crystal, system, functional, remark, oxygen 1s core-level binding energy minus its mean value in the film without defects [eV]
"indium gallium oxide (amorphous, 2 In per 1 Ga)", "O atom (of a hydroxyl; neighbours In at 2.12 Å (which has 6 O), Ga at 2.17 Å (6 O), In at 2.52 Å (4 O); H at 0.972 Å; 0.97 Å from the defect) at interstitial H (charge -1; as a hydroxyl; nearest metals In at 2.5 Å, Ga at 2.7 Å, In at 2.8 Å, In at 2.8 Å and Ga at 2.9 Å)", LAK ΔSCF on r²SCAN geometries, "a learned potential made the glass; it may ionize in a larger cell; metals trap two of the electrons, and in HSE06 such forms are almost never as stable as charge +1; includes a lasting rearrangement of the glass; without the cell's charged background, about 0.2 eV higher per unit of positive charge", 1.36